Calculated properties

We ran PBEsol on calcium vanadium oxide (Ca₂VO₄) (I4̄2d, tetragonal) (ISPIN = 1) and found that its energy relative to the ferromagnetic start is 195.5 meV per V atom.

When Hf2Pt2S3Se5 (Pm) is calculated with r²SCAN+rVV10, the hole mass (harmonic mean over directions) is 0.942 m_e and the median energy of the optical transitions is 2.987 eV.